Relaxed structures from a DFT study of Cr on Si's site at the C core of the basal 30° Shockley partial in SiC (P63mc)

They can include metastable forms and reference structures, such as a clean host or a free molecule. Learned potentials proposed many of the starting structures, and made any amorphous part.

The defect in the dipole's cell (C448CrSi447, charge -2, net moment 2 μB), relaxed in r2SCAN:
896
Lattice="19.1785 -20.1684 -0.681 18.2296 20.1684 0.7312 0 0 12.3107" pbc="T T T"
Si 20.815 -2.2 0.13
C 15.383 -0.332 0.068
C 17.265 -17.958 0.194
Si 20.836 -17.334 0.198
C 20.898 -5.354 0.241
Si 19.103 -4.728 0.227
C 19.054 -2.835 0.155
C 24.433 -2.801 0.184
Si 15.473 -2.217 0.184
Si 26.208 -2.138 0.196
Cr 11.783 0.264 0.171
C 15.549 -15.436 0.287
C 20.884 -15.442 0.252
Si 19.112 -14.81 0.262
C 19.139 -12.914 0.292
C 24.496 -12.921 0.316
Si 15.583 -12.288 0.325
Si 20.924 -12.29 0.293
C 15.591 -10.405 0.324
C 20.931 -10.398 0.303
Si 17.367 -9.771 0.302
Si 22.713 -9.763 0.324
C 17.361 -7.88 0.284
C 22.706 -7.861 0.318
Si 15.579 -7.257 0.298
Si 20.918 -7.244 0.284
C 15.56 -5.376 0.269
Si 13.774 -4.744 0.308
Si 24.473 -4.697 0.278
C 13.728 -2.86 0.268
C 13.804 -12.906 0.365
C 10.257 -10.391 0.428
C 26.286 -10.401 0.386
Si 12.036 -9.77 0.376
C 12.034 -7.892 0.357
Si 10.256 -7.27 0.415
Si 26.285 -7.213 0.393
C 10.255 -5.402 0.423
C 26.281 -5.299 0.359
Si 10.256 -2.299 0.441
Si 28.07 -9.77 0.451
C 28.066 -7.855 0.477
Si 8.484 -4.773 0.509
Si 29.895 -4.7 0.544
C 31.673 -5.351 0.598
C 8.484 -2.907 0.57
C 29.939 -2.802 0.605
C 10.231 -0.497 0.551
C 3.224 -2.841 0.67
Si 5.013 -2.214 0.656
Si 31.752 -2.193 0.691
C 5.086 -0.321 0.75
C 31.877 -0.298 0.839
Si 3.336 0.312 0.777
Si 8.637 0.273 0.753
Si 35.419 0.32 0.841
Si 30.14 0.343 0.912
C 3.423 2.204 0.877
Si 7.04 2.8 0.947
C 8.815 2.151 1.008
C 30.2 2.241 1.026
Si 33.737 2.845 0.963
C 7.077 4.7 1
Si 5.299 5.342 0.968
Si 7.11 7.86 1.042
Si 28.478 2.971 1.143
Si 10.693 5.288 1.117
Si 32.015 5.374 1.071
C 10.688 7.213 1.124
C 28.489 4.826 1.164
Si 26.708 5.422 1.241
C 26.708 7.298 1.233
Si 12.471 7.848 1.203
Si 28.487 7.907 1.173
C 12.464 9.754 1.215
Si 24.928 10.405 1.229
C 24.931 12.283 1.226
Si 12.472 12.921 1.248
C 24.999 2.252 1.315
Si 12.499 2.762 1.323
C 12.495 4.684 1.253
C 23.183 4.753 1.321
Si 16.072 5.344 1.32
Si 21.403 5.373 1.34
C 16.053 7.245 1.28
C 21.385 7.265 1.308
Si 17.826 7.874 1.302
Si 23.154 7.899 1.284
C 17.819 9.765 1.292
C 23.15 9.778 1.267
Si 14.248 10.387 1.261
Si 19.597 10.4 1.293
C 14.253 12.291 1.282
C 19.604 12.293 1.302
Si 17.829 12.915 1.31
Si 23.163 12.916 1.272
C 17.853 14.805 1.342
C 23.178 14.797 1.304
Si 16.082 15.438 1.341
Si 21.417 15.436 1.341
Si 25.073 0.352 1.436
C 14.335 2.179 1.411
C 19.708 2.215 1.424
Si 17.913 2.833 1.42
Si 23.223 2.865 1.37
C 17.866 4.725 1.353
C 16.131 17.334 1.403
Si 17.923 17.964 1.421
C 23.345 -0.298 1.524
Si 19.803 0.319 1.528
C 17.997 19.859 1.5
C 18.06 -0.323 1.565
Si 14.456 0.276 1.601
C 19.927 -17.959 1.723
Si 18.165 -17.33 1.741
C 16.393 -2.849 1.724
C 21.733 -2.823 1.692
Si 18.145 -2.21 1.68
Si 23.5 -2.182 1.687
C 18.212 -15.44 1.795
Si 16.444 -14.806 1.825
Si 21.789 -14.814 1.801
C 21.814 -12.914 1.831
Si 18.25 -12.29 1.835
C 18.259 -10.403 1.84
Si 20.038 -9.768 1.839
C 14.7 -7.89 1.847
C 20.031 -7.873 1.824
Si 18.247 -7.252 1.816
C 18.227 -5.367 1.778
C 23.583 -5.335 1.819
Si 16.438 -4.739 1.79
Si 21.782 -4.718 1.774
C 27.207 -2.722 1.816
Si 12.844 -2.261 1.837
C 12.756 -0.418 1.799
C 16.469 -12.914 1.855
Si 12.922 -12.275 1.914
Si 23.604 -12.294 1.853
C 12.928 -10.401 1.906
C 23.608 -10.395 1.87
Si 14.703 -9.773 1.867
Si 25.393 -9.761 1.915
C 25.388 -7.847 1.921
Si 12.919 -7.271 1.884
Si 23.597 -7.231 1.861
C 12.909 -5.4 1.87
Si 27.191 -4.655 1.904
Si 9.365 -9.77 1.975
C 9.364 -7.898 1.961
Si 7.592 -7.271 2.026
Si 28.965 -7.226 2.034
Si 11.129 -4.781 1.962
C 11.101 -2.911 1.994
C 7.597 -5.402 2.054
C 28.976 -5.318 2.052
Si 5.841 -4.744 2.114
Si 7.653 -2.243 2.142
Si 29.051 -2.16 2.145
Si 32.582 -4.724 2.161
C 5.867 -2.856 2.179
C 32.63 -2.826 2.229
Si 2.353 -2.206 2.221
Si 34.43 -2.202 2.269
C 7.73 -0.351 2.279
C 2.42 -0.311 2.297
Si 0.668 0.318 2.319
Si 5.987 0.295 2.314
Si 27.634 0.55 2.348
C 34.516 -0.306 2.368
Si 32.76 0.328 2.404
Si 4.337 2.825 2.437
C 29.273 -0.294 2.456
C 6.105 2.187 2.455
C 32.841 2.218 2.497
C 4.385 4.72 2.492
Si 9.774 2.719 2.62
Si 31.09 2.861 2.567
C 9.789 4.648 2.629
C 31.123 4.749 2.615
Si 8 5.307 2.562
C 8.006 7.224 2.586
C 27.619 2.368 2.706
Si 29.368 5.419 2.695
C 29.375 7.294 2.704
Si 9.793 7.845 2.652
C 9.786 9.756 2.68
Si 11.569 10.39 2.744
Si 25.851 2.918 2.824
C 25.827 4.791 2.798
Si 13.39 5.321 2.79
Si 24.053 5.398 2.844
C 13.375 7.231 2.757
C 18.722 7.255 2.847
C 24.043 7.282 2.821
Si 15.152 7.862 2.807
Si 20.493 7.885 2.845
Si 25.817 7.906 2.778
C 15.144 9.759 2.805
C 20.487 9.771 2.83
C 25.815 9.778 2.76
Si 16.925 10.393 2.828
Si 22.263 10.406 2.811
C 11.569 12.301 2.772
C 16.932 12.291 2.844
C 22.269 12.293 2.814
Si 15.153 12.914 2.831
Si 20.498 12.918 2.842
C 11.601 2.12 2.882
C 22.359 2.23 2.927
Si 15.23 2.813 2.936
Si 20.576 2.847 2.948
C 15.191 4.71 2.86
C 20.528 4.736 2.89
Si 18.743 5.359 2.885
C 15.178 14.807 2.864
C 20.518 14.803 2.874
Si 18.752 15.437 2.891
C 18.795 17.331 2.949
C 26.055 -0.248 2.989
Si 22.447 0.335 3.043
C 17.041 2.205 2.969
C 15.433 -0.341 3.134
C 20.705 -0.312 3.087
Si 17.159 0.307 3.087
C 19.055 -2.836 3.233
Si 20.815 -2.199 3.209
C 17.265 -17.957 3.271
Si 20.831 -17.332 3.276
C 20.882 -15.44 3.33
Si 19.11 -14.809 3.34
C 15.574 -5.388 3.347
C 20.898 -5.355 3.32
Si 19.104 -4.729 3.305
C 24.449 -2.788 3.26
Si 15.499 -2.227 3.26
Si 26.235 -2.118 3.28
Si 11.79 0.218 3.277
C 15.549 -15.436 3.364
C 13.805 -12.906 3.442
C 19.138 -12.914 3.37
C 24.497 -12.922 3.394
Si 15.584 -12.29 3.402
Si 20.923 -12.29 3.371
C 15.593 -10.408 3.401
C 20.931 -10.398 3.381
Si 17.37 -9.774 3.38
Si 22.713 -9.764 3.403
C 12.035 -7.901 3.435
C 17.367 -7.885 3.361
C 22.706 -7.862 3.396
Si 15.586 -7.266 3.376
Si 20.918 -7.245 3.362
C 26.283 -5.299 3.435
Si 13.791 -4.772 3.391
Si 24.479 -4.69 3.355
C 13.768 -2.899 3.35
C 10.256 -10.393 3.506
C 26.287 -10.403 3.463
Si 12.037 -9.776 3.453
Si 28.071 -9.77 3.528
Si 10.252 -7.292 3.492
Si 26.285 -7.213 3.469
C 10.247 -5.435 3.502
C 28.067 -7.855 3.554
Si 8.481 -4.787 3.592
Si 29.894 -4.701 3.627
Si 10.241 -2.328 3.602
C 31.672 -5.351 3.676
C 8.475 -2.918 3.66
C 3.214 -2.843 3.746
C 29.935 -2.804 3.695
Si 4.997 -2.216 3.734
Si 31.748 -2.188 3.776
C 5.053 -0.323 3.822
C 31.858 -0.294 3.935
Si 3.315 0.314 3.851
Si 8.583 0.253 3.88
Si 35.419 0.321 3.917
Si 30.101 0.351 4.007
C 3.416 2.206 3.955
Si 7.033 2.798 4.031
Si 33.737 2.845 4.04
Si 5.299 5.341 4.046
C 8.807 2.137 4.094
C 30.203 2.239 4.111
C 7.078 4.696 4.08
Si 32.016 5.374 4.148
Si 7.112 7.857 4.12
C 10.217 -0.519 4.161
Si 28.473 2.928 4.229
C 28.484 4.802 4.245
Si 10.698 5.289 4.196
C 10.69 7.212 4.2
C 12.503 4.684 4.321
Si 26.71 5.416 4.319
C 26.708 7.293 4.31
Si 12.473 7.849 4.279
Si 28.486 7.907 4.251
C 12.464 9.754 4.292
C 23.15 9.777 4.344
Si 14.248 10.388 4.338
Si 24.927 10.403 4.307
C 24.93 12.281 4.304
Si 12.472 12.921 4.326
Si 23.161 12.913 4.35
C 24.999 2.261 4.389
Si 12.531 2.78 4.407
Si 23.223 2.866 4.445
C 17.867 4.725 4.431
C 23.182 4.754 4.398
Si 16.074 5.344 4.397
Si 21.403 5.373 4.417
C 16.053 7.245 4.357
C 21.384 7.265 4.386
Si 17.827 7.874 4.379
Si 23.153 7.898 4.361
C 17.819 9.765 4.369
Si 19.597 10.4 4.371
C 14.253 12.291 4.36
C 19.604 12.293 4.38
Si 17.829 12.915 4.388
C 17.853 14.805 4.42
C 23.174 14.793 4.381
Si 16.082 15.437 4.418
Si 21.412 15.434 4.418
Si 25.112 0.37 4.497
C 14.36 2.186 4.484
C 19.71 2.216 4.502
Si 17.916 2.833 4.497
C 16.13 17.333 4.479
Si 17.922 17.964 4.498
C 18.064 -0.321 4.649
C 23.365 -0.289 4.585
Si 19.806 0.32 4.61
C 17.996 19.859 4.575
Si 14.538 0.286 4.651
C 19.923 -17.958 4.801
Si 18.163 -17.329 4.82
C 16.402 -2.85 4.807
C 21.736 -2.82 4.768
Si 18.151 -2.21 4.76
Si 23.505 -2.174 4.76
C 12.853 -0.376 4.75
C 18.21 -15.44 4.874
Si 16.443 -14.806 4.904
Si 21.788 -14.812 4.879
C 16.468 -12.914 4.934
C 21.814 -12.913 4.908
Si 18.25 -12.291 4.914
Si 23.606 -12.296 4.931
C 18.259 -10.404 4.919
C 23.609 -10.396 4.948
Si 14.708 -9.78 4.946
Si 20.038 -9.769 4.917
C 14.709 -7.901 4.925
C 20.032 -7.874 4.903
Si 18.248 -7.254 4.894
Si 23.598 -7.231 4.937
C 12.932 -5.434 4.948
C 18.23 -5.368 4.857
C 23.584 -5.335 4.893
Si 16.443 -4.741 4.869
Si 21.784 -4.716 4.851
C 27.198 -2.731 4.897
Si 12.881 -2.268 4.883
Si 12.923 -12.276 4.992
C 12.929 -10.402 4.985
Si 25.394 -9.761 4.992
C 9.362 -7.902 5.044
C 25.388 -7.847 4.998
Si 12.93 -7.292 4.963
Si 11.157 -4.842 5.022
Si 27.188 -4.659 4.982
C 11.173 -3.018 5.026
Si 9.364 -9.774 5.055
Si 7.591 -7.273 5.106
Si 28.965 -7.227 5.112
C 7.592 -5.404 5.134
C 28.973 -5.322 5.13
Si 5.833 -4.75 5.191
Si 32.583 -4.725 5.238
Si 7.612 -2.243 5.22
Si 29.022 -2.149 5.224
C 5.843 -2.866 5.254
C 32.636 -2.828 5.305
Si 2.348 -2.207 5.3
Si 34.433 -2.202 5.345
C 7.618 -0.356 5.343
C 2.411 -0.311 5.376
C 34.524 -0.307 5.443
Si 0.662 0.319 5.398
Si 5.93 0.299 5.392
C 29.161 -0.263 5.517
Si 32.772 0.33 5.473
C 6.094 2.188 5.534
Si 4.331 2.829 5.516
C 32.845 2.22 5.575
Si 31.094 2.863 5.642
C 4.384 4.722 5.569
Si 8.004 5.303 5.64
Si 9.798 2.721 5.693
C 9.796 4.648 5.704
C 31.124 4.75 5.692
C 8.007 7.222 5.664
Si 9.794 7.845 5.73
C 27.59 2.372 5.779
Si 29.37 5.421 5.764
C 13.376 7.232 5.833
C 29.376 7.295 5.779
C 9.786 9.756 5.757
C 25.814 9.776 5.838
Si 11.569 10.391 5.822
C 11.569 12.301 5.85
C 10.252 -0.525 5.913
C 11.643 2.15 5.943
Si 25.836 2.929 5.899
C 15.193 4.714 5.938
C 25.821 4.797 5.878
Si 13.392 5.323 5.868
Si 24.049 5.401 5.922
C 18.722 7.255 5.925
C 24.041 7.284 5.899
Si 15.153 7.863 5.884
Si 20.493 7.885 5.923
Si 25.816 7.905 5.855
C 15.144 9.759 5.883
C 20.487 9.771 5.908
Si 16.926 10.393 5.906
Si 22.263 10.405 5.889
C 16.933 12.291 5.921
C 22.269 12.292 5.892
Si 15.154 12.914 5.909
Si 20.498 12.917 5.92
C 15.179 14.807 5.941
C 25.948 -0.285 6.046
C 17.044 2.206 6.048
C 22.363 2.23 6.006
Si 15.237 2.818 6.017
Si 20.578 2.847 6.026
C 20.529 4.736 5.968
Si 18.744 5.359 5.963
C 20.517 14.802 5.952
Si 18.751 15.437 5.969
C 18.791 17.331 6.027
Si 22.459 0.335 6.113
Si 27.589 0.554 6.142
C 15.429 -0.334 6.22
C 20.714 -0.311 6.165
Si 11.885 0.25 6.195
Si 17.16 0.309 6.173
C 19.058 -2.835 6.314
C 24.433 -2.8 6.34
Si 15.502 -2.221 6.339
Si 20.819 -2.199 6.288
C 17.264 -17.957 6.35
Si 20.83 -17.331 6.354
C 15.549 -15.436 6.443
C 20.881 -15.44 6.407
Si 19.11 -14.809 6.418
C 19.138 -12.913 6.448
Si 20.924 -12.29 6.449
C 17.366 -7.883 6.44
Si 20.919 -7.244 6.44
C 15.572 -5.383 6.425
C 20.9 -5.354 6.397
Si 19.106 -4.729 6.384
Si 24.473 -4.697 6.433
C 13.766 -2.878 6.422
Si 26.208 -2.138 6.352
C 13.804 -12.906 6.521
C 24.5 -12.926 6.471
Si 15.583 -12.29 6.482
C 15.593 -10.409 6.481
C 20.931 -10.398 6.459
C 26.287 -10.403 6.54
Si 12.037 -9.777 6.533
Si 17.369 -9.773 6.458
Si 22.714 -9.763 6.48
C 12.035 -7.902 6.514
C 22.707 -7.861 6.473
Si 15.585 -7.263 6.454
Si 26.285 -7.213 6.548
C 26.281 -5.299 6.514
Si 13.79 -4.762 6.466
Si 10.27 -2.322 6.512
C 10.256 -10.395 6.586
Si 28.071 -9.77 6.606
C 28.066 -7.855 6.632
Si 10.252 -7.29 6.573
C 10.251 -5.432 6.575
Si 8.487 -4.777 6.662
Si 29.895 -4.7 6.699
C 8.492 -2.903 6.71
C 31.673 -5.351 6.753
C 3.21 -2.845 6.826
C 29.939 -2.802 6.76
Si 4.991 -2.216 6.814
Si 31.753 -2.193 6.847
Si 8.691 0.215 6.832
C 5.032 -0.324 6.905
Si 3.305 0.315 6.934
C 31.878 -0.298 6.994
Si 35.417 0.321 6.998
C 3.412 2.207 7.033
Si 30.141 0.343 7.067
Si 7.054 2.775 7.102
Si 33.737 2.845 7.119
Si 5.305 5.334 7.123
C 8.847 2.108 7.157
C 30.2 2.241 7.182
C 7.088 4.683 7.155
Si 32.015 5.374 7.226
Si 7.113 7.857 7.197
Si 28.478 2.971 7.298
C 28.489 4.826 7.319
Si 10.699 5.292 7.276
C 10.69 7.215 7.278
Si 28.486 7.905 7.33
C 12.504 4.694 7.399
Si 26.708 5.421 7.396
C 16.053 7.247 7.435
C 26.707 7.296 7.388
Si 12.473 7.851 7.356
Si 23.153 7.898 7.44
C 12.465 9.756 7.369
C 17.819 9.766 7.447
C 23.15 9.777 7.423
Si 14.248 10.388 7.416
Si 19.597 10.4 7.449
Si 24.927 10.403 7.386
C 14.253 12.291 7.438
C 24.929 12.281 7.384
Si 12.473 12.921 7.404
Si 23.161 12.913 7.429
C 24.999 2.252 7.471
Si 12.533 2.791 7.489
Si 23.222 2.865 7.526
C 17.867 4.726 7.509
C 23.182 4.753 7.477
Si 16.074 5.347 7.477
Si 21.402 5.373 7.496
C 21.384 7.265 7.464
Si 17.827 7.875 7.457
C 19.604 12.293 7.458
Si 17.829 12.915 7.466
C 17.852 14.805 7.498
C 23.173 14.792 7.461
Si 16.082 15.438 7.497
Si 21.411 15.434 7.497
Si 25.073 0.353 7.592
C 14.356 2.192 7.56
C 19.709 2.216 7.58
Si 17.916 2.835 7.577
C 16.129 17.333 7.559
Si 17.921 17.964 7.578
C 18.064 -0.32 7.729
C 23.345 -0.297 7.681
Si 14.483 0.291 7.724
Si 19.807 0.32 7.689
C 17.995 19.859 7.658
C 21.733 -2.823 7.85
Si 18.148 -2.209 7.84
Si 23.501 -2.182 7.844
C 12.748 -0.353 7.78
C 19.925 -17.958 7.88
Si 18.164 -17.329 7.898
C 18.228 -5.366 7.935
Si 16.44 -4.737 7.948
Si 21.782 -4.718 7.93
C 16.397 -2.846 7.888
Si 12.846 -2.235 7.945
C 18.211 -15.44 7.951
Si 16.444 -14.806 7.982
Si 21.79 -14.814 7.955
C 16.469 -12.914 8.012
C 21.815 -12.914 7.986
Si 18.25 -12.29 7.992
Si 23.606 -12.296 8.008
C 18.259 -10.403 7.997
C 23.609 -10.396 8.025
Si 14.704 -9.774 8.023
Si 20.038 -9.768 7.995
C 14.701 -7.891 8.002
C 20.031 -7.872 7.981
Si 12.921 -7.272 8.039
Si 18.247 -7.252 7.972
Si 23.597 -7.231 8.017
C 12.914 -5.404 8.02
C 23.583 -5.335 7.975
C 27.207 -2.721 7.972
Si 12.922 -12.275 8.071
C 12.928 -10.401 8.064
Si 9.365 -9.77 8.134
Si 25.393 -9.761 8.069
C 9.363 -7.898 8.123
C 25.388 -7.847 8.076
Si 11.139 -4.779 8.085
Si 27.191 -4.655 8.059
C 11.123 -2.915 8.063
Si 7.592 -7.268 8.182
Si 28.966 -7.226 8.189
C 7.598 -5.398 8.207
C 28.976 -5.318 8.207
Si 5.84 -4.744 8.266
Si 32.582 -4.724 8.317
C 5.861 -2.859 8.323
Si 7.647 -2.233 8.285
Si 29.051 -2.16 8.3
C 32.63 -2.826 8.385
Si 2.35 -2.206 8.38
Si 34.431 -2.202 8.425
C 7.693 -0.353 8.362
Si 5.974 0.292 8.437
C 2.414 -0.312 8.461
C 34.516 -0.306 8.525
Si 0.665 0.319 8.48
Si 27.635 0.55 8.503
C 29.273 -0.294 8.611
Si 32.76 0.328 8.56
C 6.106 2.184 8.604
Si 4.34 2.824 8.589
C 4.387 4.719 8.646
C 32.842 2.218 8.653
Si 31.09 2.861 8.723
Si 8.005 5.303 8.717
C 8.006 7.223 8.741
Si 9.8 2.712 8.769
C 9.793 4.649 8.779
C 31.123 4.749 8.771
Si 9.793 7.846 8.808
C 9.786 9.757 8.834
C 27.619 2.368 8.861
Si 13.392 5.332 8.946
Si 29.368 5.419 8.851
C 13.376 7.239 8.909
C 29.375 7.294 8.861
Si 25.817 7.906 8.934
C 25.815 9.777 8.917
Si 11.569 10.39 8.9
C 11.569 12.301 8.927
C 11.636 2.166 9.013
Si 25.851 2.918 8.98
C 15.191 4.716 9.015
C 20.528 4.737 9.047
C 25.827 4.791 8.954
Si 18.742 5.359 9.042
Si 24.053 5.398 9
C 18.721 7.256 9.003
C 24.043 7.282 8.977
Si 15.153 7.865 8.962
Si 20.492 7.885 9.001
C 15.145 9.761 8.961
C 20.487 9.771 8.986
Si 16.926 10.394 8.984
Si 22.263 10.406 8.967
C 16.932 12.292 8.999
C 22.269 12.292 8.971
Si 15.153 12.914 8.987
Si 20.498 12.917 8.998
C 15.178 14.808 9.02
C 20.517 14.803 9.031
Si 18.752 15.437 9.048
C 26.055 -0.247 9.145
C 17.04 2.207 9.125
C 22.358 2.23 9.084
Si 15.232 2.82 9.098
Si 20.575 2.847 9.105
C 18.793 17.331 9.107
C 20.703 -0.311 9.247
Si 17.141 0.31 9.244
Si 22.445 0.335 9.2
C 15.402 -0.329 9.285
Si 11.801 0.262 9.3
C 17.265 -17.957 9.427
Si 20.836 -17.334 9.431
C 19.053 -2.834 9.393
C 24.45 -2.787 9.416
Si 15.48 -2.215 9.414
Si 20.813 -2.199 9.367
Si 26.236 -2.118 9.436
C 10.206 -0.478 9.414
C 15.55 -15.436 9.52
C 20.884 -15.442 9.484
Si 19.112 -14.81 9.495
C 19.138 -12.914 9.526
C 24.497 -12.923 9.549
Si 20.924 -12.29 9.526
C 20.931 -10.398 9.537
Si 17.368 -9.771 9.536
C 17.362 -7.88 9.517
Si 15.58 -7.257 9.531
Si 20.917 -7.244 9.518
C 15.563 -5.376 9.502
C 20.897 -5.354 9.476
Si 13.778 -4.745 9.54
Si 19.103 -4.728 9.463
Si 24.479 -4.69 9.511
C 13.738 -2.862 9.491
C 13.805 -12.906 9.599
Si 15.583 -12.288 9.559
C 15.592 -10.405 9.558
C 26.286 -10.401 9.617
Si 12.036 -9.77 9.61
Si 22.713 -9.764 9.557
C 12.034 -7.892 9.59
C 22.706 -7.862 9.551
Si 10.256 -7.27 9.646
Si 26.285 -7.213 9.624
C 10.255 -5.405 9.646
C 26.283 -5.299 9.59
Si 10.24 -2.247 9.616
C 10.257 -10.39 9.663
Si 28.071 -9.77 9.683
C 28.067 -7.855 9.709
Si 8.486 -4.764 9.739
C 31.672 -5.351 9.831
Si 29.894 -4.701 9.782
C 8.483 -2.901 9.792
C 3.222 -2.841 9.902
C 29.935 -2.804 9.85
Si 5.01 -2.215 9.887
Si 31.747 -2.188 9.932
Si 8.673 0.245 9.929
C 5.078 -0.323 9.976
Si 3.332 0.312 10.008
C 31.857 -0.294 10.091
Si 35.421 0.321 10.075
C 3.422 2.204 10.109
Si 30.1 0.351 10.162
C 8.824 2.137 10.234
Si 7.05 2.79 10.176
Si 33.737 2.845 10.196
C 7.08 4.694 10.231
Si 5.302 5.339 10.2
C 30.203 2.239 10.266
Si 32.016 5.374 10.304
Si 7.11 7.859 10.274
Si 28.473 2.928 10.385
C 28.484 4.802 10.401
Si 10.695 5.295 10.352
C 10.688 7.218 10.355
Si 12.471 7.849 10.436
Si 28.486 7.909 10.407
C 12.465 9.755 10.448
C 24.998 2.261 10.545
C 12.503 4.707 10.471
Si 26.711 5.416 10.474
C 16.051 7.246 10.514
C 21.384 7.266 10.541
C 26.709 7.295 10.466
Si 17.825 7.874 10.535
Si 23.153 7.899 10.517
C 17.818 9.766 10.525
C 23.151 9.778 10.5
Si 14.248 10.388 10.494
Si 19.597 10.4 10.527
Si 24.928 10.405 10.463
C 14.253 12.291 10.516
C 19.604 12.293 10.536
C 24.931 12.284 10.46
Si 12.472 12.921 10.482
Si 17.829 12.915 10.544
Si 23.163 12.916 10.506
C 23.178 14.796 10.537
C 14.349 2.2 10.638
Si 12.516 2.801 10.557
Si 23.223 2.866 10.601
C 17.864 4.725 10.588
C 23.182 4.754 10.554
Si 16.07 5.344 10.556
Si 21.403 5.374 10.573
C 17.853 14.805 10.576
Si 16.083 15.438 10.574
Si 21.416 15.436 10.574
C 16.131 17.333 10.636
C 23.365 -0.289 10.741
Si 25.112 0.37 10.652
C 19.705 2.216 10.659
Si 17.91 2.833 10.656
Si 17.923 17.964 10.655
C 17.997 19.859 10.736
C 12.766 -0.345 10.832
C 18.044 -0.32 10.806
Si 14.469 0.298 10.805
Si 19.794 0.319 10.767
C 21.736 -2.82 10.924
Si 18.138 -2.208 10.917
Si 23.505 -2.174 10.916
C 19.928 -17.96 10.957
Si 18.166 -17.33 10.975
C 18.212 -15.44 11.029
Si 21.79 -14.814 11.033
Si 18.244 -7.251 11.05
C 18.223 -5.364 11.013
C 23.584 -5.335 11.049
Si 16.432 -4.734 11.025
Si 21.784 -4.716 11.006
C 16.383 -2.843 10.963
Si 12.829 -2.205 11.032
Si 16.444 -14.806 11.059
C 16.469 -12.914 11.089
C 21.815 -12.914 11.063
Si 12.923 -12.273 11.147
Si 18.25 -12.29 11.069
Si 23.605 -12.294 11.085
C 12.928 -10.398 11.141
C 18.258 -10.402 11.074
C 23.609 -10.395 11.103
Si 14.703 -9.771 11.101
Si 20.037 -9.768 11.072
Si 25.394 -9.761 11.147
C 14.699 -7.887 11.08
C 20.029 -7.872 11.058
Si 12.919 -7.265 11.116
Si 23.598 -7.231 11.093
C 12.91 -5.395 11.098
Si 27.189 -4.659 11.138
C 27.198 -2.732 11.053
Si 9.367 -9.764 11.21
C 9.367 -7.888 11.197
C 25.388 -7.846 11.153
Si 11.134 -4.764 11.17
C 11.108 -2.906 11.167
Si 7.593 -7.266 11.259
Si 28.965 -7.227 11.267
C 7.6 -5.397 11.285
C 28.973 -5.322 11.286
Si 5.844 -4.741 11.345
Si 32.583 -4.725 11.393
C 5.868 -2.855 11.407
Si 7.654 -2.231 11.366
Si 29.022 -2.149 11.379
C 32.636 -2.829 11.46
Si 2.358 -2.206 11.456
Si 34.433 -2.202 11.501
C 2.429 -0.312 11.535
C 7.725 -0.345 11.477
Si 5.997 0.296 11.529
C 34.523 -0.307 11.599
Si 0.673 0.318 11.555
Si 32.772 0.33 11.629
C 29.16 -0.264 11.672
C 6.109 2.189 11.684
C 32.845 2.22 11.73
Si 4.342 2.824 11.667
C 4.386 4.72 11.724
Si 9.784 2.733 11.836
Si 31.094 2.863 11.797
C 31.124 4.75 11.848
Si 7.998 5.313 11.793
C 8.002 7.229 11.819
C 27.59 2.372 11.934
C 9.779 4.666 11.857
Si 29.37 5.421 11.92
C 29.376 7.296 11.934
Si 9.791 7.846 11.886
C 9.786 9.757 11.913
C 25.821 4.798 12.033
Si 13.385 5.321 12.027
C 13.374 7.231 11.992
Si 15.151 7.862 12.041
Si 25.817 7.908 12.01
C 15.144 9.759 12.039
C 25.817 9.78 11.993
Si 11.569 10.39 11.978
Si 22.264 10.406 12.044
C 11.569 12.3 12.005
C 22.27 12.294 12.048
C 11.598 2.235 12.066
Si 25.836 2.929 12.054
C 15.187 4.712 12.097
C 20.529 4.736 12.123
Si 18.743 5.359 12.119
Si 24.05 5.402 12.077
C 18.722 7.256 12.081
C 24.042 7.285 12.054
Si 20.493 7.885 12.078
C 20.487 9.772 12.063
Si 16.925 10.393 12.062
C 16.932 12.291 12.077
Si 15.153 12.914 12.065
Si 20.499 12.918 12.075
C 15.179 14.807 12.097
C 20.519 14.804 12.108
Si 18.753 15.438 12.125
C 25.948 -0.285 12.201
C 17.033 2.205 12.206
C 22.361 2.23 12.161
Si 15.223 2.813 12.175
Si 20.577 2.846 12.182
C 18.797 17.332 12.184
C 20.71 -0.312 12.317
Si 17.128 0.308 12.329
Si 22.456 0.335 12.267
Si 27.589 0.554 12.297
